Within r2SCAN, KRhF4 [Cmcm] is found to have a ΔE for F2 release of 4.87 eV per molecule and a relative mass loss Δm/m0 for the first F2 release step of 17.4 %. K3CoF6 [P-1] was studied in r2SCAN+U (remark: the crystal is unstable), where its ΔE for F2 release equals 4.30 eV per molecule.